First-principles data

r2SCAN+SOC predicts that LaMoN2 in P4/mmm has an E_f of -1.17 eV per atom.